Calculations on a Zn atom (bonded to 4 O; 2.84 Å from the defect) at interstitial H (charge -1; as H on metal; nearest metals Zn at 1.7 Å, Zn at 1.7 Å, Zn at 2.6 Å, Zn at 2.8 Å and Zn at 3.3 Å) in amorphous InGaZnO₄ (a-InGaZnO₄) with HSE06 on r2SCAN geometries (remark: such values missed their lab check; a learned potential made the glass; usually not the lowest form at this charge; includes a lasting rearrangement of the glass) yield a C_Q (e²qQ/h) of ⁶⁷Zn of 24.4 MHz.